DFT results

crystal	symmetry	system	method	remark	result
diamond-cubic Ge	Fd-3m	interstitial Zr, in the lowest form on its migration path	HSE06	the same calculation in r2SCAN missed its lab check	lowest principal value of the elastic dipole (positive if it expands the crystal) (charge +2, Fermi level at the valence band top) 9.9 eV; middle principal value of the elastic dipole (positive if it expands the crystal) (charge +2, Fermi level at the valence band top) 9.9 eV; highest principal value of the elastic dipole (positive if it expands the crystal) (charge +2, Fermi level at the valence band top) 12.3 eV
anatase titanium dioxide	I41/amd, #141	nitrogen interstitial defect (N_i), in the lowest form on its migration path	PBEsol	not checked against measurements	lowest principal value of the elastic dipole (positive if it expands the crystal) (charge +3, Fermi level at the valence band top) 14.5 eV; middle principal value of the elastic dipole (positive if it expands the crystal) (charge +3, Fermi level at the valence band top) 16.5 eV; highest principal value of the elastic dipole (positive if it expands the crystal) (charge +3, Fermi level at the valence band top) 18.9 eV
hcp cobalt	-	substitutional gallium impurity (Ga_Co)	PBEsol	the same calculation in RPBE missed its lab check	lowest principal value of the elastic dipole (positive if it expands the crystal) 3.1 eV; middle principal value of the elastic dipole (positive if it expands the crystal) 3.1 eV; highest principal value of the elastic dipole (positive if it expands the crystal) 3.6 eV
orthorhombic hafnium oxide	Pca21, #29	substitutional carbon on the oxygen site (C_O), in its lowest form at each charge	DD-r²SCAN	the supercell may bias an open shell's anisotropy; not checked against measurements	lowest principal value of the elastic dipole (positive if it expands the crystal) (charge +1, Fermi level at the valence band top) -9.5 eV; middle principal value of the elastic dipole (positive if it expands the crystal) (charge +1, Fermi level at the valence band top) 8.8 eV; highest principal value of the elastic dipole (positive if it expands the crystal) (charge +1, Fermi level at the valence band top) 17.0 eV
rhombohedral LaAlO3	R-3c	vacancy of La next to a vacancy of O, in its lowest form at each charge	HSEsol	rough, as the host's stress is far from linear; not checked against measurements	lowest principal value of the elastic dipole (positive if it expands the crystal) (charge -1, Fermi level at the valence band top) -7.6 eV; middle principal value of the elastic dipole (positive if it expands the crystal) (charge -1, Fermi level at the valence band top) 0.7 eV; highest principal value of the elastic dipole (positive if it expands the crystal) (charge -1, Fermi level at the valence band top) 4.3 eV
monoclinic IGZO	P2/m, #10	calcium interstitial defect (Ca_i), with its cations ordered, in the lowest form on its migration path	r2SCAN	a rival form or path lies close; not checked against measurements	lowest principal value of the elastic dipole (positive if it expands the crystal) (charge +2, Fermi level at the valence band top) 16.3 eV; middle principal value of the elastic dipole (positive if it expands the crystal) (charge +2, Fermi level at the valence band top) 27.0 eV; highest principal value of the elastic dipole (positive if it expands the crystal) (charge +2, Fermi level at the valence band top) 43.0 eV
θ-TaN	P-6m2	H on N's site	PBEsol	not checked against measurements	lowest principal value of the elastic dipole (positive if it expands the crystal) -2.3 eV; middle principal value of the elastic dipole (positive if it expands the crystal) 1.0 eV; highest principal value of the elastic dipole (positive if it expands the crystal) 8.3 eV
monoclinic HZO	Pc, #7	hydrogen interstitial defect next to substitutional magnesium on the hafnium site (H_i–Mg_Hf), an ordered alloy, in its lowest form at each charge	DD-r²SCAN	the pair may not be bound; not checked against measurements	lowest principal value of the elastic dipole (positive if it expands the crystal) (charge -3, Fermi level at the valence band top) -0.7 eV; middle principal value of the elastic dipole (positive if it expands the crystal) (charge -3, Fermi level at the valence band top) 12.7 eV; highest principal value of the elastic dipole (positive if it expands the crystal) (charge -3, Fermi level at the valence band top) 15.9 eV
w-aluminum nitride	-	missing aluminum atom next to substitutional calcium on the aluminum site (v_Al–Ca_Al), in the lowest form on its migration path	PBEsol	the pair may not be bound; not checked against measurements	lowest principal value of the elastic dipole (positive if it expands the crystal) (charge -4, Fermi level at the valence band top) -9.8 eV; middle principal value of the elastic dipole (positive if it expands the crystal) (charge -4, Fermi level at the valence band top) 41.1 eV; highest principal value of the elastic dipole (positive if it expands the crystal) (charge -4, Fermi level at the valence band top) 41.8 eV
α-MoSi2	I4/mmm	Mn on Mo's site	PBEsol	not checked against measurements	lowest principal value of the elastic dipole (positive if it expands the crystal) -9.4 eV; middle principal value of the elastic dipole (positive if it expands the crystal) -5.9 eV; highest principal value of the elastic dipole (positive if it expands the crystal) -5.9 eV
zinc-blende gallium phosphide	-	hydrogen interstitial defect next to substitutional nitrogen on the phosphorus site (H_i–N_P), in its lowest form at each charge	r2SCAN	not checked against measurements	lowest principal value of the elastic dipole (positive if it expands the crystal) (charge 0) -8.2 eV; middle principal value of the elastic dipole (positive if it expands the crystal) (charge 0) -8.2 eV; highest principal value of the elastic dipole (positive if it expands the crystal) (charge 0) 5.9 eV
diamond cubic Si	Fd-3m	N on Si's site next to interstitial N, in its lowest form at each charge	DD-r²SCAN	-	lowest principal value of the elastic dipole (positive if it expands the crystal) (charge 0) -22.4 eV; middle principal value of the elastic dipole (positive if it expands the crystal) (charge 0) -9.4 eV; highest principal value of the elastic dipole (positive if it expands the crystal) (charge 0) -5.1 eV
4H-silicon carbide	-	fluorine interstitial defect next to substitutional boron on the silicon site (F_i–B_Si), in its lowest form at each charge	r2SCAN	the pair may not be bound; not checked against measurements	lowest principal value of the elastic dipole (positive if it expands the crystal) (charge -2, Fermi level at the valence band top) 1.6 eV; middle principal value of the elastic dipole (positive if it expands the crystal) (charge -2, Fermi level at the valence band top) 1.8 eV; highest principal value of the elastic dipole (positive if it expands the crystal) (charge -2, Fermi level at the valence band top) 11.1 eV
A-type lanthanum oxide	-	substitutional hafnium on the lanthanum site (Hf_La), in its lowest form at each charge	DD-r²SCAN	not checked against measurements	lowest principal value of the elastic dipole (positive if it expands the crystal) (charge +1, Fermi level at the valence band top) -7.6 eV; middle principal value of the elastic dipole (positive if it expands the crystal) (charge +1, Fermi level at the valence band top) -7.6 eV; highest principal value of the elastic dipole (positive if it expands the crystal) (charge +1, Fermi level at the valence band top) 2.0 eV
CuAu-I ordered InGaAs2	-	arsenic antisite on the gallium site (As_Ga), an ordered alloy, in its lowest form at each charge	r2SCAN	not checked against measurements	lowest principal value of the elastic dipole (positive if it expands the crystal) (charge +2, Fermi level at the valence band top) 0.6 eV; middle principal value of the elastic dipole (positive if it expands the crystal) (charge +2, Fermi level at the valence band top) 5.4 eV; highest principal value of the elastic dipole (positive if it expands the crystal) (charge +2, Fermi level at the valence band top) 5.4 eV
low quartz (silica)	-	chromium interstitial defect (Cr_i), in the lowest form on its migration path	r2SCAN	the supercell may bias an open shell's anisotropy; not checked against measurements	lowest principal value of the elastic dipole (positive if it expands the crystal) (charge +2, Fermi level at the valence band top) -1.7 eV; middle principal value of the elastic dipole (positive if it expands the crystal) (charge +2, Fermi level at the valence band top) -0.6 eV; highest principal value of the elastic dipole (positive if it expands the crystal) (charge +2, Fermi level at the valence band top) 4.9 eV
cubic magnesium oxide	Fm-3m, #225	hydrogen interstitial defect next to substitutional nitrogen on the oxygen site (H_i–N_O), in its lowest form at each charge	HSE06	the supercell may bias an open shell's anisotropy; not checked against measurements	lowest principal value of the elastic dipole (positive if it expands the crystal) (charge +1, Fermi level at the valence band top) 4.2 eV; middle principal value of the elastic dipole (positive if it expands the crystal) (charge +1, Fermi level at the valence band top) 5.3 eV; highest principal value of the elastic dipole (positive if it expands the crystal) (charge +1, Fermi level at the valence band top) 10.7 eV
beta-silicon nitride	-	substitutional technetium on the silicon site (Tc_Si), in its lowest form at each charge	HSE06	not checked against measurements	lowest principal value of the elastic dipole (positive if it expands the crystal) (charge -1, Fermi level at the valence band top) 5.6 eV; middle principal value of the elastic dipole (positive if it expands the crystal) (charge -1, Fermi level at the valence band top) 16.5 eV; highest principal value of the elastic dipole (positive if it expands the crystal) (charge -1, Fermi level at the valence band top) 18.3 eV
Ta	Im-3m	Si on Ta's site next to a vacancy of Ta, in the lowest form on its migration path	PBEsol	a rival form or path lies close; this method missed its lab check	lowest principal value of the elastic dipole (positive if it expands the crystal) -17.5 eV; middle principal value of the elastic dipole (positive if it expands the crystal) -17.5 eV; highest principal value of the elastic dipole (positive if it expands the crystal) -16.2 eV
hexagonal close-packed ruthenium	-	monovacancy next to a substitutional palladium impurity (v_Ru–Pd_Ru), in the lowest form on its migration path	RPBE	a rival form or path lies close; the same calculation in PBEsol missed its lab check	lowest principal value of the elastic dipole (positive if it expands the crystal) -5.3 eV; middle principal value of the elastic dipole (positive if it expands the crystal) -4.9 eV; highest principal value of the elastic dipole (positive if it expands the crystal) -3.7 eV
cassiterite (tin dioxide)	-	boron interstitial defect (B_i), in the lowest form on its migration path	r2SCAN	not checked against measurements	lowest principal value of the elastic dipole (positive if it expands the crystal) (charge +3, Fermi level at the valence band top) 3.5 eV; middle principal value of the elastic dipole (positive if it expands the crystal) (charge +3, Fermi level at the valence band top) 3.5 eV; highest principal value of the elastic dipole (positive if it expands the crystal) (charge +3, Fermi level at the valence band top) 9.8 eV
β-gallium oxide	C2/m, #12	sulfur interstitial defect (S_i), in the lowest form on its migration path	PBEsol	a rival form or path lies close; not checked against measurements	lowest principal value of the elastic dipole (positive if it expands the crystal) (charge 0) 17.6 eV; middle principal value of the elastic dipole (positive if it expands the crystal) (charge 0) 19.9 eV; highest principal value of the elastic dipole (positive if it expands the crystal) (charge 0) 27.7 eV
MnP-type nickel monosilicide	Pnma, #62	missing nickel atom next to substitutional platinum on the nickel site (v_Ni–Pt_Ni), in the lowest form on its migration path	RPBE	a rival form or path lies close; not checked against measurements	lowest principal value of the elastic dipole (positive if it expands the crystal) 1.8 eV; middle principal value of the elastic dipole (positive if it expands the crystal) 2.7 eV; highest principal value of the elastic dipole (positive if it expands the crystal) 3.6 eV
fluorite-type CoSi2	Fm-3m	C on Si's site	r2SCAN	not checked against measurements	lowest principal value of the elastic dipole (positive if it expands the crystal) -13.2 eV; middle principal value of the elastic dipole (positive if it expands the crystal) -13.2 eV; highest principal value of the elastic dipole (positive if it expands the crystal) 2.4 eV
zinc-blende indium phosphide	-	hydrogen interstitial defect next to substitutional boron on the indium site (H_i–B_In), in its lowest form at each charge	r2SCAN	-	lowest principal value of the elastic dipole (positive if it expands the crystal) (charge +1, Fermi level at the valence band top) -10.2 eV; middle principal value of the elastic dipole (positive if it expands the crystal) (charge +1, Fermi level at the valence band top) -10.2 eV; highest principal value of the elastic dipole (positive if it expands the crystal) (charge +1, Fermi level at the valence band top) 0.0 eV
C54-titanium disilicide	-	substitutional phosphorus on the titanium site (P_Ti)	RPBE	not checked against measurements	lowest principal value of the elastic dipole (positive if it expands the crystal) -3.7 eV; middle principal value of the elastic dipole (positive if it expands the crystal) 6.6 eV; highest principal value of the elastic dipole (positive if it expands the crystal) 8.2 eV
zinc-blende cadmium telluride	F-43m, #216	hydrogen interstitial defect (H_i), in its lowest form at each charge	DD-r²SCAN	not checked against measurements	lowest principal value of the elastic dipole (positive if it expands the crystal) (charge -1, Fermi level at the valence band top) -1.6 eV; middle principal value of the elastic dipole (positive if it expands the crystal) (charge -1, Fermi level at the valence band top) 0.1 eV; highest principal value of the elastic dipole (positive if it expands the crystal) (charge -1, Fermi level at the valence band top) 1.2 eV
wurtzite gallium nitride	-	rhodium interstitial defect (Rh_i), in its lowest form at each charge	r2SCAN	not checked against measurements	lowest principal value of the elastic dipole (positive if it expands the crystal) (charge +1, Fermi level at the valence band top) 15.7 eV; middle principal value of the elastic dipole (positive if it expands the crystal) (charge +1, Fermi level at the valence band top) 24.0 eV; highest principal value of the elastic dipole (positive if it expands the crystal) (charge +1, Fermi level at the valence band top) 24.0 eV
alpha-aluminum	-	monovacancy next to a substitutional germanium impurity (v_Al–Ge_Al), in the lowest form on its migration path	r2SCAN	the same calculation in PBEsol missed its lab check	lowest principal value of the elastic dipole (positive if it expands the crystal) -1.8 eV; middle principal value of the elastic dipole (positive if it expands the crystal) -1.6 eV; highest principal value of the elastic dipole (positive if it expands the crystal) -1.2 eV
diamond (carbon)	-	monovacancy next to a substitutional boron impurity (v_C–B_C), in the lowest form on its migration path	PBEsol	the pair may not be bound; the same calculation in r2SCAN missed its lab check	lowest principal value of the elastic dipole (positive if it expands the crystal) (charge -2, Fermi level at the valence band top) -15.8 eV; middle principal value of the elastic dipole (positive if it expands the crystal) (charge -2, Fermi level at the valence band top) 6.3 eV; highest principal value of the elastic dipole (positive if it expands the crystal) (charge -2, Fermi level at the valence band top) 15.7 eV
θ-alumina	C2/m, #12	missing oxygen atom next to substitutional fluorine on the oxygen site (v_O–F_O), in the lowest form on its migration path	PBEsol	not checked against measurements	lowest principal value of the elastic dipole (positive if it expands the crystal) (charge +1, Fermi level at the valence band top) -3.9 eV; middle principal value of the elastic dipole (positive if it expands the crystal) (charge +1, Fermi level at the valence band top) -1.2 eV; highest principal value of the elastic dipole (positive if it expands the crystal) (charge +1, Fermi level at the valence band top) 2.0 eV
sinoite (disilicon dinitride oxide)	-	tin interstitial defect (Sn_i), in the lowest form on its migration path	r2SCAN	not checked against measurements	lowest principal value of the elastic dipole (positive if it expands the crystal) (charge 0) 8.8 eV; middle principal value of the elastic dipole (positive if it expands the crystal) (charge 0) 13.1 eV; highest principal value of the elastic dipole (positive if it expands the crystal) (charge 0) 17.1 eV